| formula | theory | remark | result |
|---|---|---|---|
| NbN on GaSb(001) | r2SCAN with HSE06 band edges | this method failed a lab check: a barrier's change between two contacts on one III–V crystal; this method failed a lab check: a barrier's change between two nitrides or other such compounds on Si or Ge | Schottky barrier to the conduction band 0.26 eV; Schottky barrier to the valence band 0.28 eV |
| Hg0.3125Mg0.6875S/Zn0.75Mg0.25S0.75Te0.25 on GaAs(001) | HSE06 + SOC | - | E_c(Zn0.75Mg0.25S0.75Te0.25) - E_c(Hg0.3125Mg0.6875S) 0.756 eV; E_v(Hg0.3125Mg0.6875S) - E_v(Zn0.75Mg0.25S0.75Te0.25) -0.878 eV; computed bandgap of Hg0.3125Mg0.6875S 2.594 eV; computed bandgap of Zn0.75Mg0.25S0.75Te0.25 2.472 eV |
| Fm-3m PbS(100) on P42/mnm MgTa2O6(100) | r2SCAN+rVV10 | - | work of separation W_sep 0.44 J/m²; shortest interatomic distance across the interface 2.38 Å; interface dipole (ID) -1.40 eV |
| Cd0.4375Mg0.5625S0.8125Te0.1875/Hg0.3125Cd0.6875S interface, pseudomorphic on InP(001) | HSE06 + SOC | - | E_c(Hg0.3125Cd0.6875S) - E_c(Cd0.4375Mg0.5625S0.8125Te0.1875) -1.000 eV; E_v(Cd0.4375Mg0.5625S0.8125Te0.1875) - E_v(Hg0.3125Cd0.6875S) 0.008 eV; computed bandgap of Cd0.4375Mg0.5625S0.8125Te0.1875 2.466 eV; computed bandgap of Hg0.3125Cd0.6875S 1.474 eV |